Simulation summary

At the RPBE//r²SCAN+rVV10 level, the ligand transfer F* + Hacac → acac* + HF, which hands acac to a top In atom (originally bonded to 3 O and 3 F) on fluorinated (111) surface of cubic bixbyite In$_{2}$O$_{3}$, 3.4 F atoms/nm² (1.78 nm² surface cell) (remark: not checked against measurements; the reagent may bind far more strongly at the surface's O) shows an adsorption energy before reaction (negative if bound) of 0.29 eV.
According to r²SCAN+rVV10, the etch step (*Ge)2(*GeF)GeF + Cl2(g) → (*Ge)2GeClF + *GeClF (Cl2 breaking the Ge-Ge dimer bond) on F-Ge(100) surface (2×1, 1 F on each dimer atom) (1.28 nm² surface cell) (remark: not checked against measurements) has an adsorption energy before reaction (negative if bound) of -0.27 eV and a reaction energy (from the separated reactants to the product) of -3.52 eV.
According to HSE06-D3(BJ)//r²SCAN+rVV10, the reaction Ta-O-H* + SiH(NMe2)3 → Ta-O-SiH(NMe2)2* + HNMe2 (next cycle's ligand exchange; following O-H* + TaCl5 → O-TaCl4* + HCl and then O-TaCl4* + H2O → O-TaCl3(OH)* + HCl and then O-TaCl3(OH)* + H2O → O-TaCl2(OH)2* + HCl and then O-TaCl2(OH)2* + H2O → O-TaCl(OH)3* + HCl and then O-TaCl(OH)3* + H2O → O-Ta(OH)4* + HCl; the grafted Ta is bonded to one O and one OH of the surface) on SiO$_{2}$(101) (α-cristobalite, 4.9 single silanols/nm²) (1.63 nm² supercell) (remark: not checked against measurements) has an adsorption energy before reaction (negative if bound) of -1.32 eV, a reaction energy (from the separated reactants to the separated products) of -1.08 eV, a reaction energy (from the separated reactants to the separated products, at the best site found) of -1.26 eV, a reaction energy (from the separated reactants to the adsorbed products, before desorption) of -1.48 eV and a desorption energy of the gaseous product of 0.41 eV.
At the r²SCAN+rVV10 level, the reaction O-H* + SnMe4 → O-SnMe3* + CH4 (first ligand exchange) on hydroxylated rutile SnO$_{2}$(110) with 4.7 terminal OH and 4.7 bridging OH per nm² (1.29 nm² surface cell) (remark: not checked against measurements; sensitive to the slab's thickness) shows an adsorption energy before reaction (negative if bound) of -0.48 eV, a reaction energy (from the separated reactants to the separated products) of -1.11 eV, a reaction energy (from the separated reactants to the adsorbed products, before desorption) of -1.30 eV and a desorption energy of the gaseous product of 0.19 eV.
At the rev-vdW-DF2//r²SCAN+rVV10 level, the reaction PH3(g) → PH2* + H* (dissociative adsorption; PH2 goes to the Ga atom and H to the N atom) at two bonded surface atoms (bare Ga and bare N) on bare GaN(11$\bar{2}$0) (1.14 nm² supercell) (remark: not checked against measurements) shows an adsorption energy before reaction (negative if bound) of -0.91 eV and a reaction energy (from the separated reactants to the product) of -1.49 eV.
At the r²SCAN+rVV10 level, the etch step Cl2(g) → Cl (on a further Si) + Cl (on its neighbour Si), with the surface's Si-Si and Si-Si parted, and Si-H formed (the first reaction of Cl2 near the Si-Si back bond of (*Si)3SiH) on Si(111), with one H on each top Si atom (1.15 nm² cell) (remark: not checked against measurements) shows an adsorption energy before reaction (negative if bound) of -0.23 eV and a reaction energy (from the separated reactants to the product) of -1.04 eV.
At the RPBE//r²SCAN+rVV10 level, the reaction O-SiH2(NEt2)* + H2O → O-SiH2(OH)* + HNEt2 (co-reactant's ligand exchange; following O-H* + SiH2(NEt2)2 → O-SiH2(NEt2)* + HNEt2; the grafted Si is bonded to one O of the surface) on hydroxylated m-HfO$_{2}$($\bar{1}$11) with 2.3 terminal and 2.3 bridging OH groups per nm² (1.31 nm² surface cell) (remark: not checked against measurements) shows an adsorption energy before reaction (negative if bound) of -0.46 eV, a reaction energy (from the separated reactants to the separated products) of -1.28 eV and a reaction energy (from the separated reactants to the separated products, at the best site found) of -1.23 eV.
According to RPBE//r²SCAN+rVV10, the etch step H(g) → H (on the site's neighbour N), with none of the surface's bonds parted (the first reaction of H• near the Si-N back bond (to *NH) of (*N)2(*NH)SiF) on amorphous Si3N4 with 4.3 F and 4.3 NH per nm² (near the site: one N that starts bonded to H at 1.01, Si at 1.69 and Si at 1.71 Å, 1.16 nm² cell) (remark: not checked against measurements; one patch of a glass that a learned potential made; one site of one small amorphous model; the surface is metastable, as it has a lower form) has an adsorption energy before reaction (negative if bound) of 0.13 eV.